First-principles data

According to PBE0, the scandium–scandium complex (Sc_Hf–Sc_Hf) in monoclinic hafnium oxide (remark: the host may rearrange around Sc_Hf–Sc_Hf(+1); the host may rearrange around Sc_Hf(+1)) has a pairing energy (energy released on pairing) for Sc_Hf⁰ + Sc_Hf⁺ -> (Sc_Hf-Sc_Hf)⁺ of 1.41 eV.
At the r²SCAN+rVV10 with HSE06 band edges level, Sb vacancy in příbramite (CuSbSe2) (Pnma) (remark: further charges may be stable) shows a (+/3-) defect level above the top of the valence band of 0.23 eV and a (+/3-) defect level below the bottom of the conduction band of 0.98 eV.
According to r²SCAN with HSE06 band edges, Al vacancy in zinc-blende AlP (F-43m) (remark: further charges may be stable) has a (3+/+) defect level above the top of the valence band of 0.75 eV, a (3+/+) defect level below the bottom of the conduction band of 1.54 eV, a (+/-) defect level above the top of the valence band of 1.17 eV, a (+/-) defect level below the bottom of the conduction band of 1.12 eV, a (2-/3-) defect level above the top of the valence band of 2.08 eV and a (2-/3-) defect level below the bottom of the conduction band of 0.21 eV.
At the r2SCAN meta-GGA level, YNi₂P₂(103) surface (I4/mmm) (top layer Ni, then P) shows an E_surf of 1.08 J m⁻².
According to HSE06 hybrid DFT, gallium vacancy diffusion in wurtzite gallium nitride (q = -3) (remark: not checked against measurements) has an activation energy for one hop over the second-shortest distance (3.18 Å) of 2.12 eV.
According to r²SCAN+rVV10, potassium amide(110) surface (P2₁/m) (top layer H, then H and KN, from the bulk band edges) has an ionization energy of 3.12 eV.
At the r²SCAN with HSE06 band edges level, P vacancy in MgSnP2 (I-42d) shows a zero-phonon line for hole capture in charge state -1 of 1.22 eV, a reorganization energy for hole capture by the q = -1 defect of 0.26 eV, a mean phonon energy of the q → q + 1 hole-capture transition with q = -1 of 21 meV, a Huang–Rhys factor S (lower bound, hole capture, q = -1) of 12.9, a classical activation barrier to radiationless hole capture at a centre of charge -1 of 0.86 eV and a free-to-bound emission peak (radiative hole capture, initial q = -1) of 0.96 eV.
At the r²SCAN+rVV10 level, LaSn₃S₆(10-1) surface (P2₁/m) (top layer 2 S, then Sn) shows a direction-averaged surface stress (tensile positive) of 0.7 N/m.